First-principles data

Zn substituting for Au in Ba2Pd4AuGe3 (P-4m2) (1 in 4) was studied in DFT-PBEsol, where its average DOS within approximately ±0.4 eV of the Fermi level equals 0.534 states/eV per atom.
The neutral V$_{Ni}$ defect (site 2 of 2) in magnesium nickel oxide (MgNi$_4$O$_8$) (R$\bar{3}$m, rhombohedral) (26-atom cell, from the pure elements) was studied in DFT-PBEsol, where its defect formation energy equals 4.29 eV.
The neutral V$_{Zr}$ defect in Zr-Rh-Ga compound Zr$_3$RhGa$_5$ (P31m, trigonal) (27-atom cell) was studied in DFT-r2SCAN, where its average outward relaxation of the first-neighbor shell around the defect equals -0.033 angstrom and its maximum atomic displacement in the host lattice equals 0.110 angstrom.
LiH$_2$SeI (Pmma, orthorhombic) was studied in DFT-r2SCAN, where its theoretical max. energy gap near E$_F$ equals 3.706 eV and its theoretical HOMO-LUMO gap equals 3.706 eV.